With r2SCAN+D3(BJ), we obtain for the point defect Se_Ga (q = 0) (site 1 of 4) in Al4Ga4Se7S in P3m1 (supercell of 48 atoms) an average outward relaxation of the first-neighbor shell around the defect of 0.233 angstrom and a max. displacement of host atoms of 0.481 angstrom. Calculations on a (11-20)-oriented surface of ordered Mg0.5Hg0.5Te in P3m1 (thickness t = 6.9 Å) with SCAN yield an electron affinity of 3.83 eV. Calculations on Ga2Ag2Ca in P4/nmm with WC yield a DOS near E_F (about ±0.2 eV) of 0.446 states/eV per atom. With r2SCAN+SOC, we obtain for AlAuTa in P4/nmm an E_form of -0.27 eV atom⁻¹.